Calculated properties

At the r2SCAN level, TiAgTeO₆ [C2/c, no. 15] shows a net magnetic moment μ of 0.00 μ_B/atom.